Simulation summary

Q: What does DFT (PBEsol) give for YZn3Co2 (Cmmm)?
A: The net magnetic moment is 0.3 μB per atom.

Q: What does AM05 give for MnSi2 (P6222)?
A: The net magnetic moment is 0.3 μB per atom.

Task: estimate the HSE12s result for Co6SiGe (Fm-3m).
Answer: net magnetic moment 1.3 μB per atom

Q: What does DFT (PBEsol) give for monoclinic FeCa2N2 (C2/m) (remark: not the ground state)?
A: The net magnetic moment is 0.4 μB per atom.

Q: What does PBEsol+SOC give for hexagonal InFe (P6/mmm)?
A: The net magnetic moment is 1.0 μB per atom.

Task: estimate the optB86b-vdW+SOC result for AlB2-type MnB2 (P6/mmm).
Answer: net magnetic moment 0.0 μB per atom
Experimentally, it has a saturation moment per atom of 0.0833 μB (AlB2 type, bulk magnetic measurements).

Task: estimate the DFT-LDA result for cubic PtIrBa2O6 (Fm-3m) (remark: not the ground state).
Answer: net magnetic moment 0.2 μB per atom

Task: estimate the PBEsol+U result for orthorhombic MnMg4Se2Te3 (Imm2) (remark: not the ground state).
Answer: net magnetic moment 0.5 μB per atom